Calculations on I5In4Rb (I4/m, No. 87) with HSE06 yield a volume per atom of 45 Å^3/atom.

With BEEF-vdW, we obtain for BrClZr (R3m, No. 160) a calculated E_gap of 0.8 eV.